Computed values

Y3PdZn2 in P4/mmm by DFT (r2SCAN) -> formation energy -0.56 eV per atom
SnBa5Ge2 in I4/mcm, tetragonal by DFT (r2SCAN) -> formation energy -0.71 eV per atom
CaMg2Pt2 in I4/mmm by DFT (r2SCAN) -> formation energy -0.84 eV per atom
MgKCsH4 in Cmcm, orthorhombic by DFT (r2SCAN) -> formation energy -0.32 eV per atom
La3Pd3Ge in Imm2 by DFT (r2SCAN) -> formation energy -0.88 eV per atom
RuAsPo in P2_1/c, monoclinic by DFT (r2SCAN) -> formation energy -0.31 eV per atom
Cd5CaO6 in C2/m, monoclinic by DFT (r2SCAN) -> formation energy -1.59 eV per atom
C8H13NO2 in P21 by r2SCAN+rVV10 -> formation energy -0.29 eV per atom